First-principles data

Within DFT-r2SCAN, Ga6SrY2 in P6/mmm, hexagonal is found to have a mean Bader atomic volume of strontium of 18.6 Å^3, a mean Bader atomic volume of yttrium of 17.8 Å^3 and a mean Bader atomic volume of gallium of 24.3 Å^3.
AsP2 in C2/m was studied in r²SCAN+rVV10, where its mean Bader atomic volume of arsenic equals 26.9 Å^3 and its mean Bader atomic volume of phosphorus equals 21.0 Å^3.
Co2AlGe in P4/mmm was studied in DFT-r2SCAN, where its mean Bader atomic volume of cobalt equals 14.2 Å^3, its mean Bader atomic volume of aluminum equals 5.4 Å^3 and its mean Bader atomic volume of germanium equals 12.7 Å^3.
Within r²SCAN+U, CrO8VW2 in Cmmm, orthorhombic is found to have a mean Bader atomic volume of chromium of 7.8 Å^3, a mean Bader atomic volume of vanadium of 8.0 Å^3, a mean Bader atomic volume of tungsten of 9.8 Å^3 and a mean Bader atomic volume of oxygen of 11.8 Å^3.
Within DFT-r2SCAN, Ca2InGaF8 in P2/m is found to have a mean Bader atomic volume of calcium of 12.6 Å^3, a mean Bader atomic volume of indium of 26.6 Å^3, a mean Bader atomic volume of gallium of 6.6 Å^3 and a mean Bader atomic volume of fluorine of 15.8 Å^3.
Within DFT-r2SCAN, La2MgSnO6 in R-3 is found to have a mean Bader atomic volume of lanthanum of 18.1 Å^3, a mean Bader atomic volume of magnesium of 4.5 Å^3, a mean Bader atomic volume of tin of 9.3 Å^3 and a mean Bader atomic volume of oxygen of 13.2 Å^3.
Within DFT-r2SCAN, Al2BaGaZn in I4mm, tetragonal is found to have a mean Bader atomic volume of barium of 25.9 Å^3, a mean Bader atomic volume of zinc of 23.4 Å^3, a mean Bader atomic volume of gallium of 27.4 Å^3 and a mean Bader atomic volume of aluminum of 17.2 Å^3.
CuSr8Zn2 in P-1, triclinic was studied in DFT-r2SCAN, where its mean Bader atomic volume of strontium equals 35.3 Å^3, its mean Bader atomic volume of copper equals 69.0 Å^3 and its mean Bader atomic volume of zinc equals 68.7 Å^3.
CoFeY in Imma, orthorhombic was studied in DFT-r2SCAN, where its mean Bader atomic volume of yttrium equals 14.9 Å^3, its mean Bader atomic volume of iron equals 16.4 Å^3 and its mean Bader atomic volume of cobalt equals 17.1 Å^3.
Within DFT-r2SCAN, Co2NSbSr in Cmcm, orthorhombic is found to have a mean Bader atomic volume of strontium of 17.0 Å^3, a mean Bader atomic volume of cobalt of 13.8 Å^3, a mean Bader atomic volume of antimony of 26.1 Å^3 and a mean Bader atomic volume of nitrogen of 13.7 Å^3.
Within DFT-r2SCAN, Ba3Ga2InO8 in C2/m, monoclinic is found to have a mean Bader atomic volume of barium of 23.9 Å^3, a mean Bader atomic volume of indium of 11.2 Å^3, a mean Bader atomic volume of gallium of 8.7 Å^3 and a mean Bader atomic volume of oxygen of 15.1 Å^3.
Within DFT-r2SCAN, TlBiF4 in P21/m is found to have a mean Bader atomic volume of thallium of 28.5 Å^3, a mean Bader atomic volume of bismuth of 15.7 Å^3 and a mean Bader atomic volume of fluorine of 13.5 Å^3.
AuCuPd2Ti in P21/m, monoclinic was studied in DFT-r2SCAN, where its mean Bader atomic volume of titanium equals 9.7 Å^3, its mean Bader atomic volume of palladium equals 16.3 Å^3, its mean Bader atomic volume of copper equals 12.5 Å^3 and its mean Bader atomic volume of gold equals 19.3 Å^3.
Co2MnPt8 in C2/m, monoclinic was studied in DFT-r2SCAN, where its mean Bader atomic volume of manganese equals 9.6 Å^3, its mean Bader atomic volume of cobalt equals 9.9 Å^3 and its mean Bader atomic volume of platinum equals 16.4 Å^3.
Within r²SCAN+rVV10, LiN3O4·2H2O in C2/c, monoclinic is found to have a mean Bader atomic volume of lithium of 3.0 Å^3, a mean Bader atomic volume of nitrogen of 7.5 Å^3, a mean Bader atomic volume of hydrogen of 2.0 Å^3 and a mean Bader atomic volume of oxygen of 15.9 Å^3.
Within DFT-r2SCAN, Pd7ScSi2 in I4/mmm, tetragonal is found to have a mean Bader atomic volume of scandium of 10.0 Å^3, a mean Bader atomic volume of palladium of 17.7 Å^3 and a mean Bader atomic volume of silicon of 10.2 Å^3.
C7H8Cl3N in P21/c, monoclinic was studied in r²SCAN+rVV10, where its mean Bader atomic volume of carbon equals 9.6 Å^3, its mean Bader atomic volume of hydrogen equals 5.1 Å^3, its mean Bader atomic volume of nitrogen equals 13.4 Å^3 and its mean Bader atomic volume of chlorine equals 30.1 Å^3.
Within r²SCAN+rVV10, BaCuNpSe3 in P21/m, monoclinic is found to have a mean Bader atomic volume of barium of 26.9 Å^3, a mean Bader atomic volume of copper of 14.8 Å^3, a mean Bader atomic volume of neptunium of 21.3 Å^3 and a mean Bader atomic volume of selenium of 32.1 Å^3.
Within DFT-r2SCAN, AsNi5Zn2 in I4/mmm, tetragonal is found to have a mean Bader atomic volume of nickel of 11.0 Å^3, a mean Bader atomic volume of zinc of 11.1 Å^3 and a mean Bader atomic volume of arsenic of 14.1 Å^3.
EuNbO3 in Imma was studied in DFT-r2SCAN, where its mean Bader atomic volume of europium equals 17.4 Å^3, its mean Bader atomic volume of niobium equals 9.9 Å^3 and its mean Bader atomic volume of oxygen equals 12.5 Å^3.
Rb4P21I in Cmcm was studied in r²SCAN+rVV10, where its mean Bader atomic volume of rubidium equals 29.3 Å^3, its mean Bader atomic volume of phosphorus equals 25.2 Å^3 and its mean Bader atomic volume of iodine equals 65.1 Å^3.
CoRuTa in P63/mmc, hexagonal was studied in DFT-r2SCAN, where its mean Bader atomic volume of tantalum equals 12.5 Å^3, its mean Bader atomic volume of cobalt equals 12.2 Å^3 and its mean Bader atomic volume of ruthenium equals 16.1 Å^3.
Within DFT-r2SCAN, La4FeSn8 in Pmm2 is found to have a mean Bader atomic volume of lanthanum of 24.3 Å^3, a mean Bader atomic volume of iron of 16.4 Å^3 and a mean Bader atomic volume of tin of 32.0 Å^3.
Ba2CrHgO6 in P-1, triclinic was studied in DFT-r2SCAN, where its mean Bader atomic volume of barium equals 25.0 Å^3, its mean Bader atomic volume of mercury equals 26.6 Å^3, its mean Bader atomic volume of chromium equals 7.3 Å^3 and its mean Bader atomic volume of oxygen equals 16.6 Å^3.
Ba2Ca3Pt4 in P21/c was studied in DFT-r2SCAN, where its mean Bader atomic volume of barium equals 26.8 Å^3, its mean Bader atomic volume of calcium equals 14.2 Å^3 and its mean Bader atomic volume of platinum equals 35.3 Å^3.
C15H20BrNO3 in P21, monoclinic was studied in r²SCAN+rVV10, where its mean Bader atomic volume of carbon equals 8.8 Å^3, its mean Bader atomic volume of hydrogen equals 6.5 Å^3, its mean Bader atomic volume of oxygen equals 16.0 Å^3, its mean Bader atomic volume of nitrogen equals 11.2 Å^3 and its mean Bader atomic volume of bromine equals 37.2 Å^3.
Within DFT-r2SCAN, Ni4Sn4Sr3 in I-43m, cubic is found to have a mean Bader atomic volume of strontium of 19.7 Å^3, a mean Bader atomic volume of nickel of 16.2 Å^3 and a mean Bader atomic volume of tin of 30.6 Å^3.
Rb2KUSe4 in P2/m was studied in r²SCAN+rVV10, where its mean Bader atomic volume of rubidium equals 30.0 Å^3, its mean Bader atomic volume of potassium equals 20.6 Å^3, its mean Bader atomic volume of uranium equals 20.5 Å^3 and its mean Bader atomic volume of selenium equals 40.8 Å^3.
Within r²SCAN+rVV10, AsS2SeSn4 in P2/m, monoclinic is found to have a mean Bader atomic volume of tin of 22.1 Å^3, a mean Bader atomic volume of arsenic of 27.2 Å^3, a mean Bader atomic volume of selenium of 28.3 Å^3 and a mean Bader atomic volume of sulfur of 25.8 Å^3.
Within DFT-r2SCAN, CuRh in Pmmn, orthorhombic is found to have a mean Bader atomic volume of rhodium of 14.6 Å^3 and a mean Bader atomic volume of copper of 11.1 Å^3.
Within DFT-r2SCAN, NP3S4Sc8 in R-3m, rhombohedral is found to have a mean Bader atomic volume of scandium of 10.4 Å^3, a mean Bader atomic volume of phosphorus of 25.6 Å^3, a mean Bader atomic volume of nitrogen of 17.5 Å^3 and a mean Bader atomic volume of sulfur of 25.0 Å^3.
Within r²SCAN+rVV10, CH3Cl3Te in P21/c is found to have a mean Bader atomic volume of carbon of 11.9 Å^3, a mean Bader atomic volume of hydrogen of 6.3 Å^3, a mean Bader atomic volume of tellurium of 21.5 Å^3 and a mean Bader atomic volume of chlorine of 31.6 Å^3.